DFT results

Calculations on the manganese cobalt silicide Mn2CoSi [Pnma] with r²SCAN+rVV10 yield a maximum local magnetic moment of 3.06 μ_B, a spontaneous magnetization of 0.00 T, a Fermi-level spin polarization magnitude of 0.0 % and an E(lowest non-FM order) − E(FM) of -27 meV per magnetic atom.